Formula; Symmetry; Case; Method; Remark; ω_max(Γ) [cm⁻¹]
V2InN; P63/mmc, hexagonal; -; PBEsol; without LO-TO splitting; 629
As2S2Te; R3m, rhombohedral; -; rVV10; without LO-TO splitting; 265
BaCuSn3; I4mm, tetragonal; (100) in-plane biaxial strain of +0.5%; HSE06; without LO-TO splitting; 167
ZrIr2Zn; P4/mmm, tetragonal; -; HSE06; without LO-TO splitting; 222